DFT results

- bixbyite indium oxide, antimony atom occupying an indium lattice site (Sb_In), Wyckoff 8a site, 6-fold coordinated by O, mean neighbour distance 2.18 Å: HSE06 + a hydrogenic model with r2SCAN's band mass (remark: the host's gap may be too narrow) (2+/+) charge transition level above the VBM 2.51 eV, (2+/+) charge transition level below the CBM 0.10 eV, (+/0) charge transition level above the VBM 2.58 eV, (+/0) charge transition level below the CBM 0.03 eV